Within rVV10, MgPb$_2$I$_6$ (space group C2/m) is found to have a lowest optical phonon frequency at Γ (imaginary shown as negative) of 13.69 cm⁻¹.
Within HSE06, the (11-20) InSiO$_3$ surface (space group P-31m) (film 9.5 angstroms in thickness) is found to have a calculated direct gap E$_g$,dir of 3.784 eV.
the (101) rutile molybdenum(IV) oxide surface (film 10.4 angstroms in thickness) was studied in PBEsol, where its magnetic moment equals 0.60 μ_B/atom.
Within PBEsol, Cu3AgHg2Sn2Te8 (space group C2) is found to have a crystallographic density D$_x$ of 6.717 g/cm3, an average nearest-neighbour interatomic distance of 2.621 Å, a unit cell dimension a of 8.850 Å, a b-axis length of 12.32 Å, a cell length c of 8.875 Å and a conventional-cell β of 90.02 deg.
The neutral point defect Va$_{\mathrm{Ba}}$ in Ba$_4$BiP (space group P4/mmm) (24-site supercell, all Δμ = 0 relative to the elemental phases) was studied in PBEsol, where its ΔE$_f$ equals 0.81 eV.
A (110) thin film of ScZr$_4$N$_5$ (thickness ≈ 10 Å, indexed as {210} in the underlying cubic cell, C substituted for the outermost N) was studied in HSE06, where its N(E) within ~0.2 eV of E$_F$ equals 0.227 states/eV per atom.
The neutral point defect Va$_{\mathrm{In}}$ in CaZnIn (space group Pnma) (24-site supercell, all Δμ = 0 relative to the elemental phases) was studied in PBEsol, where its ΔE$_f$ equals 1.68 eV.
Within HSE12, Sn3Ge8Si (space group P3m1) is found to have a calculated energy separation between the highest filled and lowest empty states of 0.000 eV.
Within LDA, the (110) surface of Hf2MoPd (space group P4/mmm) (9.3 Å film) is found to have a workfunction of 4.51 eV.
A neutral F vacancy in KBrF4 (space group I4/mcm) (24-atom cell, from the pure elements) was studied in SevenNet-0 (machine-learned potential) (remark: doubtful: it relaxed to a cell whose proportions differ from the given one's by over 8%), where its ΔE$_f$ equals 1.98 eV.
The (100) surface of RuCo2CuAl4 (space group I4/mmm) (9.8 Å film) was studied in HSE06 (remark: doubtful), where its workfunction equals 4.88 eV.
Within rev-vdW-DF2, a 2D sheet of AgSbGa$_2$S$_5$ (space group P3m1) (1 ML) (remark: doubtful) is found to have a workfunction of 4.18 eV.